r2SCAN meta-GGA predicts that Cr2Ni13 (P-1) has a volume magnetization μ_0M of 0.49 T and a spin polarisation at the Fermi level of -53 %. r2SCAN meta-GGA gives Ir2CaSi2 (#129) a C11 of 233 GPa, a C12 of 140 GPa, a C13 of 130 GPa, a C33 of 222 GPa, a C44 of 54.1 GPa and a C66 of 79.5 GPa. r2SCAN+U gives V4Pd3CaO12 (#148) a λ at the reflectance dip of 440 nm and a dip reflectivity R_dip of 25 %. r2SCAN+rVV10 gives Bi3Sn3La2 (#47) a reflectivity at 450 nm of 63 %, a reflectivity at 550 nm of 66 %, a reflectivity at 633 nm of 65 % and a reflectivity at 650 nm of 65 %.